First-principles data

## MoSi$_{2}$ in #139, Fe$_{Si}$ defect
RPBE + defect scattering theory results
remark: not checked against measurements; only the initial slope, as a whole at.% may add far less; may not be converged with the cell's size; the functionals differ widely
direction-averaged residual resistivity per atomic percent in the dilute limit: 34.6 μΩ cm per at.%

## PtAl$_{2}$ in #225, Pt$_{i}$ defect
r²SCAN + defect scattering theory results
remark: not checked against measurements; spin-orbit coupling would change it
dρ_0/dc (c → 0): 4.35 μΩ cm per at.%

## CoSi$_{2}$ in #225, off-center F on Si's site
r²SCAN + defect scattering theory results
remark: not checked against measurements
dρ_0/dc (c → 0): 17.7 μΩ cm per at.%

## TiSi in #62, B$_{i}$ defect
PBEsol + defect scattering theory results
remark: not checked against measurements; only the initial slope, as a whole at.% may add far less
direction-averaged residual resistivity per atomic percent in the dilute limit: 29.7 μΩ cm per at.%

## TiSi$_{2}$ in #63, off-center O on Si's site, Si (4c), 1NN: Si, 2.51 Å
PBEsol + defect scattering theory results
remark: not checked against measurements
direction-averaged residual resistivity per atomic percent in the dilute limit: 66.4 μΩ cm per at.%

## Ni$_{5}$Al$_{3}$ in #65, Al$_{Ni}$ defect, the 4h Ni site, with the a axis shorter than b
PBEsol + defect scattering theory results
remark: not checked against measurements
direction-averaged residual resistivity per atomic percent in the dilute limit: 23.4 μΩ cm per at.%

## Al2Y in Fd-3m, Y vacancy
PBEsol + defect scattering theory results
remark: not checked against measurements
dρ_0/dc (c → 0): 37.8 μΩ cm per at.%

## Rh in Fm-3m, Os on Rh's site
LAK + defect scattering theory results
dρ_0/dc (c → 0): 1.13 μΩ cm per at.%